Computed values

When Si-site Zn in β-Si3N4 (P63/m, No. 176) (neutral, 2 unpaired electrons) is calculated with DFT-r2SCAN (remark: the force constants are rough; sensitive to a small gap between the defect's levels), the Zn–N stretching force constant for the 2 nearest N neighbors is 11.7 eV/Å², the spring constant for stretching between zinc and the 3rd closest nitrogen atom is 8.3 eV/Å² and the Zn–N stretching force constant for the 4th nearest N atom is 7.6 eV/Å².